Simulation summary

r²SCAN gives Cu diffusion along the Σ19 (331)[1-10] symmetric tilt grain boundary in fcc Al (remark: this method missed its lab check) an energy of the substitutional Cu above the most stable state of Cu there of 0.11 eV, an energy of the pair of substitutional Cu and a vacancy on Al sites above the most stable state of Cu there of 0.51 eV and an energy of the Cu interstitial or interstitialcy above the most stable state of Cu there of 0.00 eV. r²SCAN on HSE06 geometries gives a gallium–oxygen defect pair (GaAl–ON) in w-AlN (charge 0, spin 1/2, about Cs symmetry, nucleus: Al with 4 N at 1.87 to 1.90 Å, 6.27 Å from the atom with the most spin, mean of 2 alike) (remark: this charge is never the stable one) a quadrupole coupling eQVzz/h of ²⁷Al of 2.17 MHz and a net spin on the atom (in its Voronoi cell) of 0.002 electrons. HSE06-D3//r²SCAN+rVV10 predicts that Si(100)-(2×1) with one NH2 and one H on each dimer (NH2 all on the same side of the row) and adsorbed CO2 (coverage 0.85 per nm², reacted: 1 of its O on 1 Si, its C on 1 Si, inserted into a surface bond, and in the surface 1 Si-Si bond opened) (remark: not checked against measurements; other products may be lower) has a reactive adsorption energy from the gas (negative if exothermic) of -0.70 eV. r²SCAN predicts that hexagonal Al0.75Sc0.25N (layered, basal planes fixed flat) with site occupancies of 8.33% Ti (cation) and 8.33% C (anion) (unstressed, disorder represented by a single Al32Sc12Ti4C4N44 quasirandom cell) (remark: not checked against measurements) has a lattice constant a of 3.421 Å and a lattice constant c of 4.294 Å. harmonic transition-state theory on rev-vdW-DF2 predicts that the reaction CH3CH(CH3)OH* → CH3CH(CH2)OH* + H* on Mo(110) precovered with 1.7 C6H6 per nm² (1.75 nm² cell) (remark: this method missed its lab check on clean surfaces' barriers; any barrier to entering the layer is left out; may be too fast, as any rise to the separated fragments isn't counted) has a log10 of the reaction probability per collision from the gas (300 °C, if the layer doesn't block it) of -4.3. r²SCAN ΔSCF on r²SCAN+rVV10 geometries gives a surface N atom (bonded to 5 Ti, and to Zr of the adsorbate; 0.1 Å above the adsorbate-free surface's top heavy atom) beside the adsorbed product of the step Zr(NMe2)4 → Zr(NMe2)3* + NMe2* on bare TiN(100) (coverage 0.86 per nm²) (remark: its lab check passed, but had no case like this; the program warned about the relaxation's electronic state; the product may have lower forms) a core-level N 1s binding energy (from the Fermi level, calibrated to one measured line) of 397.46 eV, a core-level N 1s binding-energy shift (relative to the substrate's own line) of 0.24 eV, an initial-state part of the N 1s shift (relative to the substrate's own line) of 0.23 eV and a final-state (screening) part of the N 1s shift (relative to the substrate's own line) of 0.01 eV. HSE06 on r²SCAN geometries (VASP) predicts that interstitial He at the I2 stacking fault on (0001) in CdSe [P63mc] (charge 0, relative to its lowest site in the bulk) (remark: not checked against measurements) has a site energy (1.3 Å from the fault's middle towards the cation face, beside 4 Cd) of 0.120 eV. r²SCAN ΔSCF gives an antimony–vacancy defect pair (SbGe–VO) in rutile GeO2 [P42/mnm, tetragonal] (charge +1, atom: O with 2 Ge at 1.86 Å and 1 Sb at 2.03 Å, 2.0 Å from the defect) (remark: such values missed their lab check) a core-level O 1s binding-energy shift (relative to the perfect crystal) of 0.23 eV, an initial-state part of the O 1s shift (relative to the perfect crystal) of 0.36 eV and a final-state (screening) part of the O 1s shift (relative to the perfect crystal) of -0.13 eV. r²SCAN with semicore states predicts that an O atom (bonded to 3 Ga at 1.85 to 2.06 Å) (the lower in coupling of 2 such) in non-crystalline Ga-Zn oxide of metal composition Ga:Zn = 5:1 (pristine, quenched model 6) (remark: such values missed their lab check; a learned potential made the glass) has a quadrupole coupling C_Q of ¹⁷O of 4.53 MHz. rev-vdW-DF2 on r²SCAN+rVV10 geometries predicts that the reaction Si-Si + H2S → Si-SH + H-Si of one molecule with one Si-Si bond in amorphous Si40C44H60 (SiC:H, [H] = 42 at.%) (at one 2.39 Å bond picked for a low product, with the attacked Si bonded to 2 C and 2 Si, and the leaving Si to 1 H, 2 C and 1 Si at angles of 98°, 116° and 116° to the bond) (remark: not checked against measurements; the glass is a bond-switching model) has an energy of the molecule beside the bond before it reacts (relative to the free gas and the empty glass) of 0.42 eV. DFT-LDA gives (Be, Zr)-codoped w-GaN with Be on 4.17% and Zr on 4.17% of cation sites (unstressed, disorder represented by a single Ga44Be2Zr2N48 quasirandom cell) (remark: not checked against measurements) an electromechanical coupling kt² of 2.1 %. optB88-vdW//rev-vdW-DF2 predicts that the reaction Al(acac)I* → AlI* + acac* on Al/Cu-terminated η2-CuAl(001) (axes b < c < a) (acac: acetylacetonate) (remark: this method puts whole depositions too far uphill) has a reaction energy (each species adsorbed separately) of 1.05 eV.